HSE06 (relaxed in HSE06) gives hydrogen interstitial in low-density a-InGaZnO$_{4}$ with a density of 4.75 g cm⁻³ (structure 3, 168 atoms per cell, E$_{F}$ = E$_{C}$, μ = ½E(H$_{2}$)) (remark: a learned potential made the glass; the activation energy is too high, to judge by measurements) a sum of the lowest formation energy and the long-range migration barrier, charge +1 of 0.67 eV. HISS predicts that V_O defect in amorphous In-Zn oxide, In/Zn = 5/1 (structure 7, 174 atoms per cell, E$_{F}$ = E$_{C}$, μ = ½E(O$_{2}$)) (remark: a learned potential made the glass; not checked against measurements; the highest saddle's energy is only estimated; corrected for the glass's own relaxation) has a sum of the lowest formation energy and the long-range migration barrier, charge +2 of 2.79 eV. DD-PBE0 gives an O vacancy in amorphous In-Ga oxide (In:Ga = 2:1) (180-atom sample no. 3, Fermi level at the conduction band minimum, against ½O2) (remark: a learned potential made the glass; not checked against measurements) a sum of the lowest formation energy and the long-range migration barrier, charge +2 of 3.15 eV. HSE06 (relaxed in HSE06) predicts that amorphous Ga$_{2}$O$_{3}$ with an O vacancy (structure 2, 180 atoms per cell, E$_{F}$ = E$_{C}$, μ = ½E(O$_{2}$)) (remark: a learned potential made the glass; not checked against measurements) has a sum of the lowest formation energy and the long-range migration barrier, charge +2 of 5.23 eV.